Computed values

crystal & symmetry & functional & result \\
\hline
zinc-doped GaSe with a dopant concentration of 10^18 cm⁻³, annealed at 500 °C after growth at 850 °C, an anion share of 1 and a hydrogen partial pressure of 10^−2 bar & - & VASP (PBEsol with hybrid band edges) & log₁₀ of the valence-band hole concentration in cm⁻³ 15.72; log10 of the compensating charge concentration in cm⁻³ 17.33; supersaturation Δμ 0.0408 eV \\
CuNiTi & No. 107 & r2SCAN & atomic volume 12.6 Å³ per atom \\